Task: estimate the r²SCAN result for W_Nb in InPt6Nb (space group P4/mmm, #123) (1 of 4 replaced).
Answer: substitution energy 2.31 eV

Task: estimate the r2SCAN+rVV10 result for a sheet of W3Mo2S10.
Answer: electron affinity χ 4.19 eV

Task: estimate the rVV10 result for a 2D slab of La2GeI2 (space group R-3m, #166) (1-layer) (remark: doubtful).
Answer: hole effective mass (harmonic mean over directions) 0.318 m_0

Task: estimate the r²SCAN result for Fe_Co in Sn2Co (space group I4/mcm, #140) (1 of 8 replaced).
Answer: N(E) within ~0.4 eV of EF 0.553 states/eV per atom

Q: What does r²SCAN give for Ni2Pt5Co2Fe (110) (space group P4/mmm, #123) (d_slab = 5.7 Å)?
A: The N(E) within ~0.2 eV of EF is 0.912 states/eV per atom, the spin polarization near the Fermi level is -65.02 % and the largest on-site spin moment is 3.472 Bohr magnetons.

Task: estimate the r2SCAN+D3(BJ) result for Pb_Sn in SnGa2I6 (space group R3, #146) (1 of 4 replaced).
Answer: unit-cell parameter a 7.391 Å, unit cell dimension c 23.25 Å, average distance from the impurity site to the 6 nearest atoms 3.267 Å and relative variation of the volume per atom 0.398 %

Q: What does r²SCAN give for VTiO4 (space group P21/m, #11)?
A: The formation enthalpy is -2.92 eV per atom.

Q: What does rev-vdW-DF2 give for GaBi3S3Se3 (space group Pm, #6)?
A: The formation enthalpy is -0.43 eV per atom.

Q: What does r2SCAN+SOC give for Zr3S (010) (space group Cmcm, #63) (d_slab = 10.0 Å) (remark: doubtful: it includes the strain energy of another functional's geometry)?
A: The surface energy σ is 1.85 J m-2.

Task: estimate the optB88-vdW result for TaZrSi (100) (space group P4/nmm, #129) (d_slab = 9.5 Å).
Answer: electron work function 4.26 eV

Q: What does GGA-PBEsol give for Ni_Al in AlPdFeHf (space group I-4m2, #119) (1 of 8 replaced)?
A: The substitution energy is 1.55 eV.

Q: What does BEEF-vdW give for Bi2Sn3PdSr3 (10-10) (space group P-62m, #189) (d_slab = 21.2 Å)?
A: The electron work function is 3.16 eV.

Task: estimate the HISS result for TiInAgS3 (010) (space group Cmcm, #63) (d_slab = 15.1 Å).
Answer: theoretical lowest direct bandgap 0.570 eV

Task: estimate the r²SCAN result for ordered Sc3.5Ga1.5N (space group Cmmm, #65).
Answer: unit-cell parameter a 4.383 Å, unit-cell parameter b 21.99 Å and unit cell dimension c 4.284 Å

Task: estimate the GGA-PBEsol result for ferropseudobrookite (Ti2FeO5).
Answer: largest on-site spin moment 3.420 Bohr magnetons

Q: What does BEEF-vdW give for W4Ti3 (0001) (space group R-3m, #166) (d_slab = 6.3 Å)?
A: The electron work function is 4.52 eV.

Q: What does HSE give for a neutral Hf vacancy (next to 4 S and 2 Se) in a sheet of Hf5S8Se2 (30-atom cell) (remark: doubtful: the cell, or its vacuum, may be too small for this result)?
A: The electron work function is 6.97 eV.

Task: estimate the r²SCAN result for Rh2Pt3 (space group I4/mmm).
Answer: N(E) within ~0.2 eV of EF 1.725 states/eV per atom

Task: estimate the GGA-PBEsol result for the (11-20) surface of KTmS2 (space group R-3m) (6.0 Å film).
Answer: surface energy σ 0.73 J m-2

Q: What does MACE-MPA-0 (machine-learned potential) give for V3IrRh (space group Cmmm)?
A: The bulk modulus K is 196 GPa.

Q: What does r²SCAN give for Cu3NiCo3 (space group Fmm2, #42)?
A: The magnetic moment per atom is 0.87 μ_B/atom.

Task: estimate the r²SCAN result for AlRhFeHf (110) (space group F-43m, #216) (d_slab = 8.6 Å).
Answer: magnetic moment per atom 0.24 μ_B/atom

Q: What does MEAM (force field) give for CoFe8 (110) (space group I4/mmm, #139) (d_slab = 11.9 Å)?
A: The surface energy σ is 2.37 J m-2.

Q: What does evGW0@r2SCAN give for Cs2AsTe3 (space group P21/c, #14)?
A: The theoretical max. energy gap near EF is 2.095 eV and the theoretical highest occupied to lowest unoccupied eigenvalue gap is 2.095 eV.

Q: What does r2SCAN+SOC give for neutral Al_Rh in Al3PdRh2Hf3 (space group P31m, #157) (supercell size: 27 atoms)?
A: The N(E) within ~0.4 eV of EF is 0.387 states/eV per atom.

Q: What does MACE-MPA-0 (machine-learned potential) give for Cs2SeTe2 (space group Cmc21, #36) (remark: doubtful: it relaxed to a cell whose proportions differ from the given one's by over 8%)?
A: The bulk modulus K is 10 GPa.

Task: estimate the r²SCAN result for CaYIn6 (space group P4/mmm).
Answer: unit-cell parameter a 4.653 Å and unit cell dimension c 9.267 Å

Task: estimate the PET-OMat-S (machine-learned potential) result for NiBaSiGe (space group Pm, #6) (remark: doubtful: the reference from which the result counts may be unsound).
Answer: formation energy referenced to the Cmcm phases of BaNiGe2 and BaNiSi2 6.595 meV per atom

Q: What does HSE12 give for Pb8S2Te5Se (space group P2/m, #10)?
A: The theoretical electronic band gap is 1.05 eV.

Q: What does r²SCAN give for SnInY (11-20) (space group P3m1, #156) (d_slab = 9.1 Å) (remark: doubtful)?
A: The N(E) within ~0.2 eV of EF is 0.222 states/eV per atom.

Q: What does MS2 give for PbInTlHgBr4 (space group Cm, #8)?
A: The theoretical electronic band gap is 1.49 eV.

Task: estimate the r2SCAN+D3(BJ)-ATM result for neutral V_Cd (next to 2 S, 1 Se and 1 Te) in Cd6S2Se3Te (space group P31m, #157) (supercell size: 36 atoms) (remark: doubtful: the moment doesn't fit the electron count, so bands are partly filled on this k-mesh).
Answer: M_tot per cell 1.25 Bohr magnetons and largest on-site spin moment 0.438 Bohr magnetons